At the RPBE//rev-vdW-DF2 level, the reaction Ti(N(CH3)2)2Cl2* → Ti(CH3NCH2)(N(CH3)2)Cl2* + H* on Al-terminated γ-TiAl(110) precovered with 7.3 Cl per nm² (1.37 nm² cell) (remark: the layer has a lower arrangement that the search missed; the barrier may be too high, as the path starts above the reactants' lowest state; the surface itself rearranges; counts from the reactant's rearranged layer; the top may be too high, as its layer is in a higher form than the reactant's; the search may have missed a lower arrangement of the layer; may include a further rebuilding of the surface; the layer is metastable; the barrier may be too low, as DFT didn't follow the whole path; any barrier to entering the layer is left out) shows an energy of the transition state relative to the gas-phase reactant of 2.95 eV.
According to RPBE//rev-vdW-DF2, the reaction Ru(dmpd)2* → Ru(CH3C(CH)CHC(CH2)CH3)(dmpd)* + H* on Ru(10-15) precovered with 5.9 NH per nm² (1.69 nm² cell, dmpd: 2,4-dimethylpentadienyl) (remark: the layer rearranges into a higher form than its reference, and a lower one may exist; the search may have missed a lower arrangement of the layer) has an energy of the transition state relative to the gas-phase reactant of 2.16 eV.
According to optB88-vdW//rev-vdW-DF2, SiHCl3* → SiHCl2* + Cl* on Si-terminated tetragonal WSi2(112) with 8.0 Cl/nm² preadsorbed (1.24 nm² cell) (remark: the same calculation in rev-vdW-DF2 missed its lab check on clean surfaces' barriers; the layer has a lower arrangement that the search missed; the surface itself rearranges; counts from the reactant's rearranged layer; the top may be too high, as its layer is in a higher form than the reactant's; may include a further rebuilding of the surface) has an energy of the transition state relative to the gas-phase reactant of 3.25 eV and an energy of the transition state less that on the clean surface, both relative to the gas of 3.19 eV.
At the RPBE//rev-vdW-DF2 level, the reaction AlH3(N(CH3)3)* → AlH2(N(CH3)3)* + H* on Al/Cu-terminated θ-CuAl2(101) (remark: the path may not begin at the reactant's pose; it probably has a faster way to split) shows an energy of the transition state relative to the gas-phase reactant of -0.08 eV.
At the r2SCAN+rVV10//rev-vdW-DF2 level, the reaction Ni(CH2CHCH2)(Cp)* → Ni(CH2CCH2)(Cp)* + H* on Ni-terminated δ-Ni2Si(100) (axes b < a < c) precovered with 7.6 H per nm² (1.05 nm² cell) (remark: the same calculation in rev-vdW-DF2 missed its lab check on clean surfaces' barriers; the surface itself rearranges; the layer rearranges into a higher form than its reference, and a lower one may exist; only an estimate, as no saddle converged) shows an energy of the transition state relative to the gas-phase reactant of -1.24 eV.
According to rev-vdW-DF2, N2H4(ads) → NH2NH(ads) + H(ads) on Rh(111) at a PF3 precoverage of 3.0 nm⁻² (1.01 nm² cell) (remark: this method missed its lab check on clean surfaces' barriers; any barrier to entering the layer is left out) has an energy of the transition state relative to the gas-phase reactant of -0.85 eV.
At the rev-vdW-DF2 level, the reaction Ir(C2H4)2(Cp)* → Ir(C2H4)2* + (Cp)* on Ir(211) (remark: this method missed its lab check; the saddle has no imaginary mode on a rigid slab; it probably has a faster way to split) shows an energy of the transition state relative to the gas-phase reactant of -4.90 eV.
At the r2SCAN+rVV10//rev-vdW-DF2 level, (CH3)3CNH2(ads) → CH3C(CH2)(CH3)NH2(ads) + H(ads) on Mo(110) at a CO precoverage of 10.7 nm⁻² (1.12 nm² cell) (remark: the same calculation in rev-vdW-DF2 missed its lab check on clean surfaces' barriers; any barrier to entering the layer is left out) shows an energy of the transition state relative to the gas-phase reactant of -0.13 eV.
At the r2SCAN+rVV10//rev-vdW-DF2 level, HI* → H* + I* on CoAl(110) (Al/Co-terminated) with 3.3 I/nm² preadsorbed (0.91 nm² cell) (remark: the same calculation in rev-vdW-DF2 missed its lab check on clean surfaces' barriers; any barrier to entering the layer is left out; the saddle is mainly another motion than the bond's breaking; the slab's lower magnetic state isn't used) shows an energy of the transition state relative to the gas-phase reactant of -0.90 eV.
At the optB88-vdW//rev-vdW-DF2 level, cleavage of SiH2I2* into SiH2I* + I* on a NbSi2(10-12) slab terminated by Si and pre-covered by 7.8 CH3 per nm² (1.53 nm² cell) (remark: the same calculation in rev-vdW-DF2 missed its lab check on clean surfaces' barriers; the saddle has no imaginary mode on a rigid slab; the surface itself rearranges; the layer rearranges into a higher form than its reference, and a lower one may exist; may include a further rebuilding of the surface; any barrier to entering the layer is left out; an earlier saddle may be higher) shows an energy of the transition state relative to the gas-phase reactant of 0.35 eV.
According to rev-vdW-DF2, the reaction Ru(C6H6)(chd)* → Ru(cyclo[CCHCHCHCHCH])(chd)* + H* on Al-terminated RuAl(100) precovered with 22.3 Ru per nm² (1.61 nm² cell, chd: 1,3-cyclohexadiene) (remark: this method missed its lab check on clean surfaces' barriers; the barrier may be far too high, as the path may not begin at the reactant's lowest pose; the program warned about an electronic state; the search may have missed a lower arrangement of the layer; a lower path, on which other bonds change too, may exist; the barrier may be too low, as DFT didn't follow the whole path) has an energy of the transition state relative to the gas-phase reactant of -5.32 eV.
At the rev-vdW-DF2 level, the reaction Si3H8* → SiH3SiH2SiH2* + H* on Co/Si-terminated CoSi(100) precovered with 3.2 Me-amd per nm² (1.56 nm² cell, Me-amd: N,N'-dimethylacetamidinate) (remark: this method missed its lab check on clean surfaces' barriers; the layer has a lower arrangement that the search missed) shows an energy of the transition state relative to the gas-phase reactant of -0.36 eV.
At the rev-vdW-DF2 level, the reaction SiH3CH3* → CH3* + SiH3* on Si-terminated tetragonal MoSi2(112) precovered with 5.6 I per nm² (1.24 nm² cell) (remark: this method missed its lab check on clean surfaces' barriers; the barrier may be far too high, as the path may not begin at the reactant's lowest pose; the surface itself rearranges; the layer rearranges into a higher form than its reference, and a lower one may exist; the search may have missed a lower arrangement of the layer) shows an energy of the transition state relative to the gas-phase reactant of 1.92 eV.
At the rev-vdW-DF2 level, the surface reaction AlH(CH3)2(ads) → Al(CH3)2(ads) + H(ads) on Al/Ir-terminated IrAl(110) initially covered with 7.8 Cl adatoms per nm² (1.02 nm² cell) (remark: this method missed its lab check on clean surfaces' barriers; the saddle has no imaginary mode on a rigid slab; the layer rearranges into a higher form than its reference, and a lower one may exist; any barrier to entering the layer is left out; the saddle is mainly another motion than the bond's breaking) shows an energy of the transition state relative to the gas-phase reactant of -1.65 eV.
According to r2SCAN+rVV10//rev-vdW-DF2, Si3H8* → SiH3SiHSiH3* + H* on Si-terminated RhSi(011) (MnP type, b < a < c) with 10.1 F nm⁻² preadsorbed (1.58 nm² cell) (remark: the same calculation in rev-vdW-DF2 missed its lab check on clean surfaces' barriers; the layer has a lower arrangement that the search missed; the surface itself rearranges; counts from the reactant's rearranged layer; the top may be too high, as its layer is in a higher form than the reactant's; may include a further rebuilding of the surface; any barrier to entering the layer is left out; DFT didn't follow the whole path) has an energy of the transition state relative to the gas-phase reactant of -0.99 eV.
According to optB88-vdW//rev-vdW-DF2, the reaction SiH4* → SiH3* + H* on Si-terminated CoSi2(111) precovered with 3.4 acac per nm² (1.49 nm² cell, acac: acetylacetonate) (remark: the same calculation in rev-vdW-DF2 missed its lab check on clean surfaces' barriers; the layer has a lower arrangement that the search missed; the surface itself rearranges; counts from the reactant's rearranged layer; the top may be too high, as its layer is in a higher form than the reactant's) has an energy of the transition state relative to the gas-phase reactant of 0.98 eV.
According to RPBE//rev-vdW-DF2, the elementary step ScI3* → ScI2* + I* on Al3Sc(111) (Al/Sc termination, CH3CH(CH2)CH3 precoverage 3.4 nm⁻²) (1.16 nm² cell) (remark: the barrier may be too high, as the path starts above the reactants' lowest state; the saddle has no imaginary mode on a rigid slab; the layer rearranges into a higher form than its reference, and a lower one may exist; any barrier to entering the layer is left out) has an energy of the transition state relative to the gas-phase reactant of 1.88 eV.
At the rev-vdW-DF2 level, the reaction Ni(acac)2* → Ni(acac)* + acac* on Al/Ni-terminated NiAl(110) precovered with 21.9 Ni per nm² (1.64 nm² cell, acac: acetylacetonate) (remark: this method missed its lab check on clean surfaces' barriers; only an estimate, as no saddle converged) shows an energy of the transition state relative to the gas-phase reactant of -2.24 eV.
According to RPBE//rev-vdW-DF2, surface Al(C2H5)3 splitting into Al(C2H5)2 and C2H5, all adsorbed, on Al/Rh-terminated RhAl(110) precovered with 9.9 F per nm² (1.01 nm² cell) (remark: the layer has a lower arrangement that the search missed; the surface itself rearranges; counts from the reactant's rearranged layer; the top may be too high, as its layer is in a higher form than the reactant's; the search may have missed a lower arrangement of the layer; may include a further rebuilding of the surface; any barrier to entering the layer is left out) has an energy of the transition state relative to the gas-phase reactant of -0.29 eV.
According to optB88-vdW//rev-vdW-DF2, cleavage of SiH2Cl2* into SiH2Cl* + Cl* on a NiSi2(111) slab terminated by Si and pre-covered by 7.8 CO per nm² (1.15 nm² cell) (remark: the same calculation in rev-vdW-DF2 missed its lab check on clean surfaces' barriers; the layer has a lower arrangement that the search missed; counts from the reactant's rearranged layer; the top may be too high, as its layer is in a higher form than the reactant's; the layer is metastable) has an energy of the transition state relative to the gas-phase reactant of 0.12 eV and an energy of the transition state less that on the clean surface, both relative to the gas of -0.03 eV.
At the rev-vdW-DF2 level, the reaction Ni(tmeda)Cl2* → NiCl2* + tmeda* on Ni/Si-terminated NiSi(111) precovered with 2.6 H per nm² (1.54 nm² cell, tmeda: tetramethylethylenediamine) (remark: this method missed its lab check on clean surfaces' barriers; the path may rise further; any barrier to entering the layer is left out; only an estimate, as no saddle converged) shows an energy of the transition state relative to the gas-phase reactant of -1.51 eV.
According to r2SCAN+rVV10//rev-vdW-DF2, the reaction Pt(CH2CHCH2)2* → Pt(CH2CHCH2)(CH2CHCH)* + H* on Si-terminated PtSi(011) (axes b < a < c) precovered with 3.8 CH2CHCH2 per nm² (1.58 nm² cell) (remark: the same calculation in rev-vdW-DF2 missed its lab check on clean surfaces' barriers; the layer rearranges into a higher form than its reference, and a lower one may exist; any barrier to entering the layer is left out) has an energy of the transition state relative to the gas-phase reactant of -0.77 eV.
At the r2SCAN+rVV10//rev-vdW-DF2 level, Cl loss from SiCl4* to give SiCl3* and Cl* on the Si-terminated (110) facet of Mo3Si already carrying 16.3 O adatoms per nm² (1.35 nm² cell) (remark: the same calculation in rev-vdW-DF2 missed its lab check on clean surfaces' barriers; the barrier may be too high, as the path starts above the reactants' lowest state; the surface itself rearranges; counts from the reactant's rearranged layer; the top may be too high, as its layer is in a higher form than the reactant's; the search may have missed a lower arrangement of the layer; may include a further rebuilding of the surface; the barrier may be too low, as DFT didn't follow the whole path; a lower path may have been missed) shows an energy of the transition state relative to the gas-phase reactant of 1.09 eV.